| formula | theory | remark | result |
|---|---|---|---|
| Mg adatom on bare InP(110) | r²SCAN+rVV10 | this method missed its lab check on barriers; the adatom is metastable, as it's lower once it enters or rearranges the surface; the program warned about an electronic state | hopping diffusion barrier E$_{hop}$ along the next-easiest direction after the easiest 1.271 eV |
| a single Ru adatom on one layer of pseudomorphic Ru on W(110) | r²SCAN+rVV10 | not checked against measurements; a lower route may have been missed; it may sink or react before it hops; the slab's magnetism may be an artefact; the clean slab's structure differs between functionals; the added element's arrangement is assumed | hopping diffusion barrier E$_{hop}$ along the next-easiest direction after the easiest 1.179 eV; exchange-mechanism migration barrier of the adatom at the surface 0.250 eV |
| Ag/H/Ge(100)-(2×1) (single Ag adatom, one H per dimer atom) | HSE06//r²SCAN+rVV10 | the same calculation in r2SCAN+rVV10 missed its lab check on barriers; it lies within the top layers, so is no ordinary adatom; it has partly or wholly broken a bond of the surface | hopping diffusion barrier E$_{hop}$ along the next-easiest direction after the easiest 0.569 eV |